crystal  space group  system  functional  result
monoclinic NbSiO$_4$  P2  -  r2SCAN  density of states within about 0.4 eV of the Fermi level 0.305 states/eV per atom
tetragonal Ti$_2$PdGeSi$_2$  P4mm  P = 4 GPa  rVV10  density of states within about 0.4 eV of the Fermi level 0.746 states/eV per atom
Bi3SbTe6  -  sheet  MS2  electron affinity 4.36 eV
trigonal HfSSe  P3m1  -  rev-vdW-DF2  volume 23.2 Å³/atom